We ran PW91 on tetragonal Ba3HfNb2O9 in No. 123 (remark: doubtful: it includes the strain energy of another functional's geometry) and found that its formation energy per atom is -3.16 eV atom⁻¹.

When cubic SnO2 (tin dioxide) in No. 227 is calculated with MACE-MPA-0 (machine-learned potential), the formation energy per atom is -1.36 eV atom⁻¹. Measurements on SnO2 (tetragonal, P42/mnm) find a formation enthalpy of -580.7 kJ/mol (298 K).

When orthorhombic Zr4GeO10 in No. 71 is calculated with SevenNet-l3i5 (machine-learned potential), the formation energy per atom is -2.80 eV atom⁻¹.

We ran rVV10 on rhombohedral WSSe in No. 160 and found that its formation energy per atom is -0.67 eV atom⁻¹.

When As4S3Te3 in C2/m is calculated with LDA (remark: doubtful: it includes the strain energy of another functional's geometry), the formation energy per atom is -0.05 eV atom⁻¹.

We ran PBEsol on monoclinic Pb6SiC5 in No. 8 and found that its formation energy per atom is 1.14 eV atom⁻¹.

When monoclinic ordered Hf0.5Ti0.5I4 in No. 3 is calculated with PBE+D3(BJ), the formation energy per atom is -1.16 eV atom⁻¹.

When trigonal WMoCSi in No. 156 is calculated with r2SCAN, the formation energy per atom is -0.04 eV atom⁻¹.